Sc3BN4 (space group P-6m2) / LDA / calculated direct gap Eg,dir 0.535 eV
LiSb3O4Cl2 (space group Amm2) / r2SCAN+D4 / calculated direct gap Eg,dir 3.006 eV
AlPSSe3 (space group P1) / HISS+SOC / calculated direct gap Eg,dir 3.238 eV
Zn2SnTe4 (space group I-42m) / PBE0 / calculated direct gap Eg,dir 2.131 eV
PbH4 (space group C2/c), at 1 GPa / evGW@r2SCAN / calculated direct gap Eg,dir 7.067 eV
Sc2S2Te (space group Immm) / WC / calculated direct gap Eg,dir 1.072 eV
SrAs2O6 (space group P-31m), at 7.5 GPa / HSE06@PBE / calculated direct gap Eg,dir 6.240 eV
FeGa2 (space group Fddd) / r2SCAN / calculated direct gap Eg,dir 0.709 eV